First-principles data

* clean Ru(0001), F atom (bonded to Ti) of intact adsorbed TiF4, surface concentration Γ = 0.99 nm⁻²: r2SCAN+rVV10 interatomic distance between bonded F and Ti atoms 1.76 Å, z − z(top heavy atom of the adsorbate-free surface) 3.5 Å